Computed values

Ge<sub>2</sub>LaRh<sub>3</sub> (space group P6/mmm), no spin by r²SCAN => volume 17.5 Å³ per atom